According to PBEsol+DMFT, Bi substituting for Te in Ag3VTe4 (P-43m) (25% Bi) has a largest lasting moment of a d shell in the paramagnet of 0.303 μB and a largest instantaneous moment of a d shell of 1.934 μB. According to MS2, a neutral Sb vacancy (site 3 of 3) in GaAl5As3Sb3 (Pm) (24-atom cell) (remark: doubtful) has a net spin moment of the cell of 0.333 μB and a largest spin moment on one atom of 0.031 μB. According to DFT-r2SCAN, Li substituting for Zn (site 1 of 5) in Mg3Zn5Se4Te4 (Pm) (1 in 10) has a lattice constant a of 10.20 Å, a lattice constant b of 4.152 Å, a lattice constant c of 10.26 Å, a mean distance from the doped site to its 4 nearest neighbours of 2.668 Å and a change in volume per atom of -0.073 %. At the DFT-HSE06 level, the (110) facet of Hf3Zr2C2N3 (I4mm, No. 107) (9.1 Å thick) shows a density of states within about 0.2 eV of the Fermi level of 0.159 states/eV per atom. According to DFT-r2SCAN, Ca2WSeO8 (P2/c, No. 13) has a density of 5.091 g/cm³, a mean distance to the nearest neighbour of 1.842 Å, a lattice constant a of 5.157 Å, a lattice constant b of 11.48 Å, a lattice constant c of 5.189 Å and a β of the conventional cell of 90.01 °. At the HLE17 level, Ag at the Ca position in a sheet of CaMgSbI (1 out of 8) (remark: doubtful: the moment doesn't fit the electron count, so bands are partly filled on this k-mesh) shows a calculated widest gap near the Fermi level of 1.539 eV and a calculated gap between filled and empty levels of 0.000 eV. According to DFT-HSE06, a neutral missing Y atom (next to 3 In, 3 Sn and 2 Y) in Y10In3Sn3 (P-62m, No. 189) (relative to the pure elements, supercell of 32 atoms) (remark: doubtful: it includes the strain energy of another functional's geometry) has a formation energy of 3.13 eV. At the HSE12 level, In at the Al position in AgAlO2 (P6_3/mmc, No. 194) (1 out of 8) shows a calculated widest gap near the Fermi level of 3.158 eV and a calculated gap between filled and empty levels of 3.158 eV. In experiments on undoped AgAlO2 (β, cristobalite type), the band gap is 2.95 eV. According to DFT-r2SCAN, Pt8AgPd3Ge4 (Cm) has a formation energy of -0.32 eV/atom. According to PBEsol+D3, a two-dimensional crystal of ordered BiSbTe0.5Se2.5 (remark: doubtful: it includes the strain energy of another functional's geometry) has an energy of mixing from BiSbTe3 and BiSbSe3 as such sheets of 26.80 meV/atom. According to DFT-HSE06, Br at the Se position in ordered Cd0.2Zn0.8S0.8Se0.2 (I-4m2, No. 119) (1 out of 5) (remark: doubtful: it includes the strain energy of another functional's geometry) has a substitution energy of 1.78 eV. At the DFT-PBEsol level, Cs2Ca2PSb (P4mm) shows a volume of 37.7 Å³/atom. At the HSE06+D3(BJ) level, a neutral missing I atom (site 1 of 3) in Ca2PbI6 (R-3m, No. 166) (36 atoms/cell) shows a calculated widest gap near the Fermi level of 2.429 eV, a calculated gap between filled and empty levels of 0.670 eV, a net spin moment of the cell of 1 μB and a largest spin moment on one atom of 0.041 μB. According to DFT-r2SCAN, a neutral Cu interstitial in RbIrPoO6 (P312, No. 149) (relative to the pure elements, supercell of 27 atoms) (remark: doubtful) has a formation energy of 1.51 eV. According to SevenNet-0 (machine-learned potential), Au at the Cu position (next to 3 Cu and 9 Pt) in Pt2Cu (P3m1, No. 156) (1 out of 12) has a substitution energy of 0.39 eV. At the PET-OMat-S (machine-learned potential) level, In2Ga2Al2N3AsP2 (P1) shows a bulk modulus of 90 GPa. According to vdW-DF-cx, TiIrGe (P-6m2, No. 187) has a volume of 15.0 Å³/atom. According to rev-vdW-DF2, the (110) facet of Ti2Se (C2/m, No. 12) (9.8 Å thick) has a work function of 3.77 eV. At the DFT-PBEsol level, a neutral Pd vacancy in a sheet of PdSeO3 (40-atom cell) shows a calculated widest gap near the Fermi level of 0.889 eV and a calculated gap between filled and empty levels of 0.000 eV. According to r²SCAN+D3(BJ), a neutral missing S atom (site 2 of 5) in ordered Hf0.8Ti0.2S2 (P-3m1, No. 164) (45 atoms/cell) has a mean outward shift of the defect site's first shell of neighbours of 0.375 Å and a largest shift of a host atom of 0.394 Å. At the DFT-HSE06 level, the (100) surface of MgPtIn (I4mm) (13.9 Å film) shows a density of states within about 0.2 eV of the Fermi level of 0.198 states/eV per atom. According to optB86b-vdW, Ni3Au3Te8 (R-3m, No. 166) has a density of states within about 0.4 eV of the Fermi level of 0.642 states/eV per atom. According to r²SCAN+rVV10, the (001) facet of NaFeGe2O6 pyroxene (10.5 Å thick) (remark: not the ground state) has a net magnetic moment of 0.50 μB/atom. At the DFT-PBEsol level, IrCo2Pt (R-3m, No. 166) shows a lowest optical phonon at the zone centre (negative if imaginary) of 66.57 cm⁻¹. At the DFT-PBEsol level, Sn at the Bi position in Sc4BiAs2 (P2_1/m, No. 11) (1 out of 4) shows a substitution energy of 0.17 eV. According to r²SCAN+D3(BJ), a two-dimensional crystal of ordered GaSe0.5S0.5 (R3m, No. 160) (1 ML) has a cleavage energy of 0.26 J/m2. According to DFT-PBEsol, a neutral missing K atom (site 2 of 2) in ordered K0.8Na0.2At (R-3m, No. 166) (30 atoms/cell) (remark: doubtful: the moment doesn't fit the electron count, so bands are partly filled on this k-mesh) has a net spin moment of the cell of 0.575 μB and a largest spin moment on one atom of 0.075 μB. At the optB86b-vdW level, a neutral Ni-on-Au antisite in La2Ni3AuAs4 (P-4m2, No. 115) (relative to the pure elements, supercell of 40 atoms) (remark: doubtful: it includes the strain energy of another functional's geometry) shows a formation energy of -0.82 eV. At the r²SCAN+SOC level, ordered Hf0.6Ti0.4C (Immm, No. 71) shows a density of states within about 0.4 eV of the Fermi level of 0.132 states/eV per atom. At the DFT-r2SCAN level, the (111) surface of K2Po (Fm-3m) (19.1 Å film) shows a calculated smallest direct gap of 2.118 eV. According to DFT-PBEsol, the (110) facet of Zn3S2Se (Cmc2_1, No. 36) (11.3 Å thick) has a calculated smallest direct gap of 2.283 eV. According to v2-sregTM, Ru3Co2Al5 (P2/m, No. 10) has a density of states within about 0.4 eV of the Fermi level of 0.650 states/eV per atom.